## germanium-I
rev-vdW-DF2 results
longitudinal sound speed cl: 4.89 km s⁻¹
vT: 3.00 km s⁻¹
θ_Debye: 342 K
expt.: longitudinal speed of sound 5.18 km/s (293 K), transverse speed of sound 3.18 km/s (298 K, quasi-isotropic), Debye temperature 370 K (diamond, 0 K)